First-principles data

Formula, Symmetry, System, Method, Remark, Total mass-weighted distortion ΔQ (0/-1) [amu^½ Å], Maximum atomic displacement between charge states 0 and -1 [angstrom]
monoclinic HfO2, P21/c, "Lu–In defect pair (LuHf–InHf), spin-polarized, total moment 0 μB at charge state 0 and 1 μB at charge state -1", DD-r2SCAN, one charge is never the lowest (negative U), 6.36, 1.00
3C-SiC, F-43m, "interstitial N, net spin 1 μB at charge 0 and 0 μB at charge -1", DD-r2SCAN, -, 3.13, 0.42
monoclinic ZrO2, P21/c, "As-on-Zr substitution (AsZr), spin-polarized, total moment 1 μB at charge state 0 and 0 μB at charge state -1", DD-r2SCAN, one charge is never the lowest (negative U), 2.54, 0.34
MgO, Fm-3m, "Pd-on-Mg substitution (PdMg), spin-polarized, total moment 2 μB at charge state 0 and 1 μB at charge state -1", HSE, -, 1.51, 0.18